Simulation summary

Formula	Space group	System	Functional	Remark	Result
cesium titanium(IV) iodide	Fm-3m, cubic	-	DD-RSH-CAM	-	computed direct band gap 2.929 eV
Al4B2N4AsP	Cm	-	mBEEF	-	computed direct band gap 1.609 eV
wolframite indium niobate	-	+2% biaxial strain in the (001) plane, other dimensions held	DFT-HSE06	-	computed direct band gap 4.859 eV; avg. in-plane stress (+ = tension) 7.490 GPa
AlIn3SbP2As	Ima2, orthorhombic	+1% biaxial strain in the (001) plane	DFT-HSE06	-	computed direct band gap 0.723 eV; strain energy E_s 1.528 meV atom⁻¹; avg. in-plane stress (+ = tension) 0.894 GPa
ZrCdSi2O7	C2, monoclinic	-4.5% uniaxial strain along [100], other dimensions held	GW (G0W0 from HSE06)	-	computed direct band gap 6.772 eV
CuCaAs	P63/mmc, hexagonal	-	DFT-HSE06	doubtful	computed direct band gap 1.345 eV
Cd2Cu2Ba2O5	C2/m, monoclinic	-	DFT-HSE06	-	computed direct band gap 1.886 eV; G_VRH 18.95 GPa; isotropic Young's modulus in the Voigt–Reuss–Hill (VRH) scheme 52.48 GPa; ν (Hill average) 0.385; polycrystalline longitudinal elastic wave velocity v_l 3.830 km s⁻¹; polycrystalline transverse sound velocity 1.657 km s⁻¹
In2AlPAs2	Pm	+2% uniaxial strain along [001]	DFT-PBEsol	-	computed direct band gap 0.252 eV